DFT results

Compound, Case, Theory, Remark, ΔETS (vs. separated reactants) [eV], ΔE‡ (from the adsorbed state) [eV], "ΔE, separated reactants → adsorbed products [eV]", Reaction energy between isolated reactants and isolated products [eV]
OH-terminated amorphous HfO2 (6.7 OH nm⁻²), "reaction O-[C3H9Si]* + ZrCl4 → O-ZrCl3* + [C3H9Si]Cl at a full inhibitor layer of (dimethylamino)trimethylsilane (bound by SiMe3(NMe2) + H* → SiC3H9* + C2H7N; 2.5 per nm²), 1.19 nm² cell", HSE06-D3(BJ)//r2SCAN+rVV10, not checked against measurements; one patch of a glass that a learned potential made, -0.19, 1.29, -1.53, -1.14